Simulation summary

| crystal | space group | system | functional | ²⁷Al nuclear quadrupole coupling constant (NQCC) [MHz] | spin-up minus spin-down electron count in the atom's Voronoi cell [electrons] |
|---|---|---|---|---|---|
| wurtzite aluminium nitride | P63mc, #186 | Zr substitutional on Al paired with a Zr substitutional on Al, charge +1, spin 1/2, about Cs symmetry, nucleus: Al with 4 N at 1.86 to 1.90 Å, 3.15 Å from the atom with the most spin, mean of 2 alike | PBEsol on HSE06 geometries | -3.85 | 0.004 |